* TiTa3C3 (R3m): DFT-PBE DOS near E<sub>F</sub> (about ±0.2 eV) 0.472 states/eV per atom